Simulation summary

Calculations on the etch step (*Si)2(*SiCl)SiCl + H2O(g) + H2O(g) → (*Si)2(*SiCl)Si(OH) + HCl(g) + H2O(g) (H2O replacing Cl, with a second H2O as the proton's relay) on Si(100)-(2×1):Cl with one Cl per dimer atom (1.18 nm² cell) with r²SCAN+rVV10 yield a ZPE(TS) − ZPE(adsorbed reactant) of -0.08 eV, a ZPE(TS) − ZPE(separated reactants) of 0.08 eV, a zero-point energy correction to the co-adsorption energy of the two reactant molecules of 0.16 eV and a zero-point correction ΔE_ZPE to the energy of reaction from isolated reactants to isolated products of -0.06 eV.